Calculated properties

Rh₂NiCu₂Al₅ in C2/m, No. 12, -1.6% uniaxial strain along [010] | RPBE | D(E) averaged from about 0.2 eV below to about 0.2 eV above E_F 0.331 states/eV per atom | E_strained − E_unstrained 2.350 meV atom⁻¹ | longitudinal stress in uniaxial tension (+) or compression (−) -3.295 GPa
molybdenum(IV) selenide, sheet, on the lattice of MoS2 | PBEsol+SOC | computed direct band gap 1.873 eV